DFT results

MgHf2Ir3 (space group P4/mmm), (110) surface, 8.9 Å film
functional: MGGAC
remark: doubtful
density of states N(E) averaged over approximately E$_{F}$ ± 0.2 eV: 0.438 states/eV per atom

tetragonal FePd$_{2}$Au(110) slab (space group P4/mmm), slab thickness = 7.8 Å
functional: rMS-RPBEl
density of states N(E) averaged over approximately E$_{F}$ ± 0.2 eV: 0.642 states/eV per atom
degree of spin polarisation around E$_{F}$: -53.71 %
highest spin magnetic moment among all atomic sites: 3.312 Bohr magnetons

hexagonal YNi$_{2}$Ge(10$\bar{1}$0) slab (space group P6$_{3}$/mmc), slab thickness = 7.0 Å
functional: r²SCAN
density of states N(E) averaged over approximately E$_{F}$ ± 0.2 eV: 0.703 states/eV per atom

CoAu2Zn5 (space group I4/mmm)
functional: r²SCAN
density of states N(E) averaged over approximately E$_{F}$ ± 0.2 eV: 0.351 states/eV per atom

Fe4Pt2Pd3 (space group C2/m), (100) surface, 4.0 Å film
functional: r²SCAN
density of states N(E) averaged over approximately E$_{F}$ ± 0.2 eV: 0.667 states/eV per atom
degree of spin polarisation around E$_{F}$: -51.61 %
highest spin magnetic moment among all atomic sites: 3.435 Bohr magnetons

Ti3RhZn2 (space group P4mm)
functional: PBEsol
density of states N(E) averaged over approximately E$_{F}$ ± 0.2 eV: 0.702 states/eV per atom
VRH shear modulus G: 55.72 GPa
aggregate Young's modulus Y (VRH): 147.9 GPa
elastic constant C$_{11}$: 175.8 GPa
elastic constant C$_{12}$: 135.8 GPa
elastic constant C$_{13}$: 125.3 GPa

monoclinic Ca$_{3}$Sc$_{2}$HfAs$_{6}$(010) slab (space group C2/m), slab thickness = 5.9 Å
functional: r2SCAN+SOC
density of states N(E) averaged over approximately E$_{F}$ ± 0.2 eV: 0.542 states/eV per atom

orthorhombic VB(001) slab (space group Pnma), slab thickness = 4.3 Å
functional: HSE06
density of states N(E) averaged over approximately E$_{F}$ ± 0.2 eV: 0.294 states/eV per atom

tetragonal Ni$_{3}$Sb(100) slab (space group I4/mmm), slab thickness = 9.2 Å
functional: r²SCAN
density of states N(E) averaged over approximately E$_{F}$ ± 0.2 eV: 1.143 states/eV per atom

tetragonal TiNiAl$_{2}$ (space group P4/mmm)
functional: r²SCAN
density of states N(E) averaged over approximately E$_{F}$ ± 0.2 eV: 0.453 states/eV per atom
mean Fermi speed: 4.127 10⁵ m/s

AgCu4Al2, (100) film, about 8 Å thick (on the ordered crystal's own axes), with Ir for the outermost Ag
functional: HSE06
density of states N(E) averaged over approximately E$_{F}$ ± 0.2 eV: 0.328 states/eV per atom

Y2ScIn2 (space group P4/mbm)
functional: PBEsol
density of states N(E) averaged over approximately E$_{F}$ ± 0.2 eV: 0.966 states/eV per atom

tetragonal SrPd$_{2}$Ge$_{2}$(100) slab (space group I4/mmm), slab thickness = 6.6 Å
functional: r2SCAN+rVV10
density of states N(E) averaged over approximately E$_{F}$ ± 0.2 eV: 0.502 states/eV per atom

orthorhombic LaGe(100) slab (space group Cmcm), slab thickness = 6.8 Å
functional: HISS
density of states N(E) averaged over approximately E$_{F}$ ± 0.2 eV: 0.724 states/eV per atom

trigonal Ag$_{5}$Cu$_{4}$ (space group P31m)
functional: LDA
density of states N(E) averaged over approximately E$_{F}$ ± 0.2 eV: 0.249 states/eV per atom

trigonal Fe$_{4}$Co(0001) slab (space group P$\bar{3}$m1), slab thickness = 19.2 Å
functional: HSE12
density of states N(E) averaged over approximately E$_{F}$ ± 0.2 eV: 0.682 states/eV per atom

tetragonal Y$_{2}$Sb(100) slab (space group I4/mmm), slab thickness = 8.7 Å
functional: PBEsol
density of states N(E) averaged over approximately E$_{F}$ ± 0.2 eV: 1.442 states/eV per atom

tetragonal HfZrSn (space group P4/nmm)
functional: OFR2
density of states N(E) averaged over approximately E$_{F}$ ± 0.2 eV: 0.743 states/eV per atom

tetragonal Pt$_{4}$Pd$_{4}$Bi(110) slab (space group I4/mmm), slab thickness = 12.0 Å
functional: PBEsol
density of states N(E) averaged over approximately E$_{F}$ ± 0.2 eV: 1.138 states/eV per atom

Mg2PdAl (space group P63/mmc), (0001) surface, 17.2 Å film
functional: r²SCAN
density of states N(E) averaged over approximately E$_{F}$ ± 0.2 eV: 0.306 states/eV per atom

rhombohedral RuIr$_{3}$ (space group R$\bar{3}$m)
functional: r²SCAN
density of states N(E) averaged over approximately E$_{F}$ ± 0.2 eV: 0.884 states/eV per atom
mean Fermi speed: 6.697 10⁵ m/s

monoclinic Rh$_{5}$Sn(010) slab (space group C2/m), slab thickness = 3.9 Å
functional: r²SCAN
density of states N(E) averaged over approximately E$_{F}$ ± 0.2 eV: 1.879 states/eV per atom

In3SbTe2 (space group Immm)
functional: HSE06
density of states N(E) averaged over approximately E$_{F}$ ± 0.2 eV: 0.258 states/eV per atom

tetragonal SrY$_{4}$In$_{5}$(110) slab (space group P4/mmm), slab thickness = 5.3 Å
functional: PBEsol
remark: doubtful
density of states N(E) averaged over approximately E$_{F}$ ± 0.2 eV: 0.759 states/eV per atom